Formula	Space group	System	Method	Remark	Result
theta-aluminum(III) oxide	-	N-for-O substitution next to an Al monovacancy, charge +3, spin 1/2, on the Al site with 4 O at a mean 1.77 Å and the O site with 3 Al at a mean 1.83 Å, about Cs symmetry, nucleus: O with 1 N at 1.32 Å and 1 Al at 1.89 Å, 1.32 Å from the atom with the most spin, mean of 2 alike	DD-PBE0 on HSE06 geometries	-	isotropic ¹⁷O HFCC -27.0 MHz; electron–nuclear dipolar coupling constant T for ¹⁷O (A∥ = A_iso + 2T) -32.1 MHz; oxygen-17 quadrupole coupling constant (QCC) -15.0 MHz; site spin magnetisation (Voronoi-cell integration) 0.158 electrons
monoclinic zirconium(IV) oxide	No. 14	C-for-O substitution next to an Y-for-Zr substitution, charge 0, spin 1/2, on the O site with 3 Zr at a mean 2.09 Å, about C1 symmetry, nucleus: O with 1 C at 1.44 Å and 3 Zr at 2.24 to 2.26 Å, 1.44 Å from the atom with the most spin	r2SCAN on HSE06 geometries	in a test radical the isotropic part was over 25% off the all-electron value	isotropic ¹⁷O HFCC -20.4 MHz; electron–nuclear dipolar coupling constant T for ¹⁷O (A∥ = A_iso + 2T) -11.5 MHz
HfO2	Pca21	La on Hf's site next to La on Hf's site, charge -1, spin 1/2, about C1 symmetry, nucleus: O with 3 Hf at 2.07 to 2.14 Å, 2.68 Å from the atom with the most spin	r2SCAN on HSE06 geometries	this charge is never the stable one; the defect's images may have set the spin's place; the electron may be partly the host's own; in a test radical the isotropic part was over 25% off the all-electron value	isotropic ¹⁷O HFCC -8.15 MHz; electron–nuclear dipolar coupling constant T for ¹⁷O (A∥ = A_iso + 2T) -8.04 MHz